First-principles data

At the scalar-relativistic PBE0 level, an isolated Cd⁰–Re⁰ atom pair (lowest electronic state found, relative to the separated-atom limit) (remark: not checked against measurements) shows an interaction energy (0.4 Å apart) of 8010.5 eV, an interaction energy (0.45 Å apart) of 5531.7 eV, an interaction energy (0.5 Å apart) of 3928.4 eV, an interaction energy (0.6 Å apart) of 2136.8 eV, an interaction energy (0.7 Å apart) of 1224.7 eV and an interaction energy (0.8 Å apart) of 716.5 eV.
At the scalar-relativistic PBE0 level, an isolated Cr⁰–As⁰ atom pair (lowest electronic state found, relative to the separated-atom limit) (remark: not checked against measurements) shows an interaction energy (0.25 Å apart) of 8422.4 eV, an interaction energy (0.3 Å apart) of 5480.6 eV, an interaction energy (0.35 Å apart) of 3780.2 eV, an interaction energy (0.4 Å apart) of 2606.4 eV, an interaction energy (0.45 Å apart) of 1805.3 eV and an interaction energy (0.5 Å apart) of 1286.6 eV.
According to scalar-relativistic PBE0, an isolated Pd⁰–Tl⁰ atom pair (lowest electronic state found, relative to the separated-atom limit) (remark: not checked against measurements) has an interaction energy (0.9 Å apart) of 484.1 eV and an interaction energy (1 Å apart) of 307.7 eV.
At the scalar-relativistic PBE0 level, an isolated Si⁰–Au⁰ atom pair (lowest electronic state found, relative to the separated-atom limit) (remark: not checked against measurements) shows an interaction energy (0.25 Å apart) of 10291.4 eV, an interaction energy (0.3 Å apart) of 6590.9 eV, an interaction energy (0.35 Å apart) of 4436.0 eV, an interaction energy (0.4 Å apart) of 3090.3 eV, an interaction energy (0.45 Å apart) of 2197.8 eV and an interaction energy (0.5 Å apart) of 1591.0 eV.
According to scalar-relativistic r2SCAN, an isolated Rb⁰–Tc⁰ atom pair (lowest electronic state found, relative to the separated-atom limit) (remark: not checked against measurements; r2SCAN's free Tc atom has a configuration that isn't the lowest in CCSD(T)) has an interaction energy (1.6 Å apart) of 14.88 eV, an interaction energy (1.8 Å apart) of 6.104 eV, an interaction energy (2 Å apart) of 2.683 eV, an interaction energy (2.2 Å apart) of 1.171 eV, an interaction energy (2.4 Å apart) of 0.354 eV and an interaction energy (2.6 Å apart) of -0.183 eV.
According to scalar-relativistic r2SCAN, an isolated pair of neutral Br and Te atoms (lowest electronic state found, relative to the separate atoms) (remark: not checked against measurements) has an interaction energy (2.2 Å apart) of -1.841 eV and an interaction energy (2.4 Å apart) of -2.510 eV.
According to scalar-relativistic MP2, an isolated pair of neutral Fe and As atoms (lowest electronic state found, relative to the separate atoms) (remark: not checked against measurements; less sure, as one determinant describes the pair poorly) has an interaction energy (1 Å apart) of 102.3 eV.
According to scalar-relativistic LDA, an isolated pair of neutral O atoms (lowest electronic state found, relative to the separate atoms) (remark: not checked against measurements; the basis may hold a barely bound electron too tightly) has an interaction energy (0.7 Å apart) of 33.92 eV.
At the scalar-relativistic Hartree-Fock level, an isolated Fe⁰–Ba⁰ atom pair (lowest electronic state found, relative to the separated-atom limit) (remark: not checked against measurements) shows an interaction energy (2.2 Å apart) of 4.016 eV.
According to scalar-relativistic r2SCAN, an isolated Cl⁰–Cs⁰ atom pair (lowest electronic state found, relative to the separated-atom limit) (remark: not checked against measurements) has an interaction energy (2 Å apart) of 1.496 eV, an interaction energy (2.2 Å apart) of -1.783 eV and an interaction energy (2.4 Å apart) of -3.485 eV.
According to scalar-relativistic Hartree-Fock, an isolated pair of neutral Ne and Bi atoms (lowest electronic state found, relative to the separate atoms) (remark: not checked against measurements; lacks spin-orbit coupling, which matters here) has an interaction energy (1.5 Å apart) of 14.30 eV, an interaction energy (1.6 Å apart) of 10.11 eV, an interaction energy (1.8 Å apart) of 5.611 eV, an interaction energy (2 Å apart) of 3.283 eV, an interaction energy (2.2 Å apart) of 1.879 eV and an interaction energy (2.4 Å apart) of 1.082 eV.
According to scalar-relativistic PBE0, an isolated Sn⁰–Os⁰ atom pair (lowest electronic state found, relative to the separated-atom limit) (remark: not checked against measurements; lacks spin-orbit coupling, which matters here) has an interaction energy (1.8 Å apart) of 6.585 eV, an interaction energy (2 Å apart) of 0.003 eV and an interaction energy (2.2 Å apart) of -2.460 eV.
At the scalar-relativistic PBE0 level, an isolated pair of neutral Sr and La atoms (lowest electronic state found, relative to the separate atoms) (remark: not checked against measurements) shows an interaction energy (0.8 Å apart) of 616.1 eV, an interaction energy (0.9 Å apart) of 397.2 eV, an interaction energy (1 Å apart) of 266.6 eV, an interaction energy (1.1 Å apart) of 183.0 eV, an interaction energy (1.2 Å apart) of 126.8 eV and an interaction energy (1.3 Å apart) of 88.14 eV.
According to scalar-relativistic PBE0, an isolated Sb⁰–Ba⁰ atom pair (lowest electronic state found, relative to the separated-atom limit) (remark: not checked against measurements) has an interaction energy (2.4 Å apart) of 0.028 eV and an interaction energy (2.6 Å apart) of -1.089 eV.
According to scalar-relativistic r2SCAN, an isolated Ca⁰–Fe⁰ atom pair (lowest electronic state found, relative to the separated-atom limit) (remark: not checked against measurements) has an interaction energy (1.8 Å apart) of 0.449 eV, an interaction energy (2 Å apart) of -0.076 eV and an interaction energy (2.2 Å apart) of -0.514 eV.
According to scalar-relativistic Hartree-Fock, an isolated Li⁰–Bi⁰ atom pair (lowest electronic state found, relative to the separated-atom limit) (remark: not checked against measurements; lacks spin-orbit coupling, which matters here) has an interaction energy (1.3 Å apart) of 15.54 eV, an interaction energy (1.4 Å apart) of 11.43 eV, an interaction energy (1.5 Å apart) of 8.512 eV, an interaction energy (1.6 Å apart) of 6.127 eV, an interaction energy (1.8 Å apart) of 3.101 eV and an interaction energy (2 Å apart) of 1.413 eV.
According to scalar-relativistic LDA, an isolated pair of neutral O and Ga atoms (lowest electronic state found, relative to the separate atoms) (remark: not checked against measurements) has an interaction energy (0.125 Å apart) of 11720.1 eV, an interaction energy (0.15 Å apart) of 8428.2 eV, an interaction energy (0.2 Å apart) of 4783.7 eV, an interaction energy (0.25 Å apart) of 3005.3 eV, an interaction energy (0.3 Å apart) of 2032.2 eV and an interaction energy (0.35 Å apart) of 1384.0 eV.
At the scalar-relativistic ωB97M-V level, an isolated Ne⁰–Ru⁰ atom pair (lowest electronic state found, relative to the separated-atom limit) (remark: not checked against measurements) shows an interaction energy (3 Å apart) of 0.044 eV.
According to scalar-relativistic CCSD(T), an isolated pair of neutral Br and Sb atoms (lowest electronic state found, relative to the separate atoms) (remark: not checked against measurements) has an interaction energy (0.45 Å apart) of 3569.9 eV, an interaction energy (0.5 Å apart) of 2594.2 eV, an interaction energy (0.6 Å apart) of 1481.0 eV, an interaction energy (0.7 Å apart) of 895.9 eV, an interaction energy (0.8 Å apart) of 546.7 eV and an interaction energy (0.9 Å apart) of 336.5 eV.
According to scalar-relativistic CCSD(T), an isolated F⁰–Br⁰ atom pair (lowest electronic state found, relative to the separated-atom limit) (remark: not checked against measurements) has an interaction energy (1 Å apart) of 40.70 eV, an interaction energy (1.1 Å apart) of 21.80 eV, an interaction energy (1.2 Å apart) of 10.82 eV, an interaction energy (1.3 Å apart) of 4.456 eV, an interaction energy (1.4 Å apart) of 0.821 eV and an interaction energy (1.5 Å apart) of -1.178 eV.
According to scalar-relativistic r2SCAN, an isolated Te⁰–I⁰ atom pair (lowest electronic state found, relative to the separated-atom limit) (remark: not checked against measurements) has an interaction energy (0.35 Å apart) of 9914.1 eV, an interaction energy (0.4 Å apart) of 6960.6 eV, an interaction energy (0.45 Å apart) of 5017.2 eV, an interaction energy (0.5 Å apart) of 3709.0 eV, an interaction energy (0.6 Å apart) of 2081.0 eV and an interaction energy (0.7 Å apart) of 1239.0 eV.
At the scalar-relativistic r2SCAN level, an isolated B⁰–In⁰ atom pair (lowest electronic state found, relative to the separated-atom limit) (remark: not checked against measurements) shows an interaction energy (1.5 Å apart) of 4.177 eV, an interaction energy (1.6 Å apart) of 1.891 eV, an interaction energy (1.8 Å apart) of -0.694 eV and an interaction energy (2 Å apart) of -1.701 eV.
At the scalar-relativistic r2SCAN level, an isolated pair of neutral S and La atoms (lowest electronic state found, relative to the separate atoms) (remark: not checked against measurements) shows an interaction energy (0.6 Å apart) of 903.9 eV, an interaction energy (0.7 Å apart) of 541.9 eV, an interaction energy (0.8 Å apart) of 348.2 eV and an interaction energy (0.9 Å apart) of 235.3 eV.
At the scalar-relativistic ωB97M-V level, an isolated Ne⁰–Ag⁰ atom pair (lowest electronic state found, relative to the separated-atom limit) (remark: not checked against measurements) shows an interaction energy (1.1 Å apart) of 51.24 eV, an interaction energy (1.2 Å apart) of 32.72 eV, an interaction energy (1.3 Å apart) of 20.86 eV, an interaction energy (1.4 Å apart) of 13.35 eV, an interaction energy (1.5 Å apart) of 8.603 eV and an interaction energy (1.6 Å apart) of 5.597 eV.